| Crystal | System | Functional | Remark | Smallest-magnitude principal component of the carbon-13 HFC tensor [MHz] | Middle principal component of the carbon-13 HFC tensor (ordered by magnitude) [MHz] | ¹³C hyperfine principal value A_zz (largest in magnitude) [MHz] | Core-polarization correction to the ¹³C Fermi-contact hyperfine coupling [MHz] |
|---|---|---|---|---|---|---|---|
| 4H-SiC | H–N defect pair (H_{i}–N_{i}), 4H polytype, charge +1, spin 1/2, about Cs symmetry, nucleus: C with 4 Si at 1.84 to 1.91 Å, 2.7 Å from the atom with the most spin, mean of 2 alike | HSE06 | - | 11.8 | 11.9 | 21.5 | -2.95 |
| diamond (C) | vacancy–vacancy defect pair (Va_{C}–Va_{C}), charge 0, spin 1, about C2 symmetry, nucleus: C with 4 C at 1.54 to 1.55 Å, 2.43 Å from the atom with the most spin, mean of 2 alike | HSE06 | the ground state is unsure; may be spin-contaminated | 12.6 | 12.7 | 19.1 | -2.03 |